{"compound": "iron orthovanadate-IV", "method": "PBEsol+DMFT", "largest paramagnetic-state d-shell local moment at long times [μ_B]": 4.595, "highest instantaneous on-site magnetic moment of the d electrons [μ_B]": 4.638}